LDA predicts that 1T-HfSe2 [P-3m1] (remark: without LO-TO splitting) has a top optical phonon of 220 cm-1.
PET-MAD-S 1.6 (machine-learned potential) gives Cu2 Ni1 Zn1 [P4/mmm] (-1% biaxial strain in the (001) plane) an energy relative to the unstrained cell of 1.626 meV/atom and a mean in-plane stress, positive in tension of -2.336 GPa.